[DFT-r2SCAN] AuCu3-type ScGa3: bulk modulus B = 83 GPa
[DFT-r2SCAN] SrCaMgPd2 in Pnma: average volume per atom = 24.4 Å^3/atom
[DFT-r2SCAN] tetragonal TiIn3 in I4/mmm: total magnetic moment per atom = 0.00 μB/atom
[r2SCAN+U] tetragonal ordered K1.875Na0.125NiO2 in P4/mmm: volumetric mass density = 2.87 g/cm^3, signed distance to the hull of all other phases (positive above) = 11 meV atom⁻¹
[vdW-DF3-opt2] rhombohedral Ta3C2S2 in R-3m: average volume per atom = 14.2 Å^3/atom
[DFT-r2SCAN] L12 PdCu3 in Pm-3m, (211) slab: WF = 4.60 eV
[DFT-HSE06] orthorhombic Ba2Bi2TiNb2O12 in Fmm2: total magnetic moment per atom = 0.00 μB/atom
[DFT-r2SCAN] cubic Ca3Co4Ge4 in I-43m, (111) slab: surface energy per unit area = 1.38 J/m2